Simulation summary

crystal & symmetry & system & method & remark & result \\
\hline
ScAgBaSe$_3$ & #11 & point defect $\mathrm{V_{Ag}}$ & r2SCAN+rVV10 with HSE06 band edges & - & (−/0) level relative to the valence band maximum 0.03 eV; (−/0) level's depth below the conduction band minimum 1.39 eV \\
Li$_2$Rb$_2$SiO$_4$ & #2 & point defect $\mathrm{P_{Si}}$ & r2SCAN with HSE06 band edges & further charges may be stable & (−/+) level relative to the valence band maximum 5.18 eV; (−/+) level's depth below the conduction band minimum 0.55 eV \\